Q: What does rev-vdW-DF2 give for ZrTeSe4 (C2/m) (+3% biaxial strain in the (100) plane)?
A: The energy relative to the unstrained cell is 14.95 meV/atom and the mean in-plane stress, positive in tension is 2.913 GPa.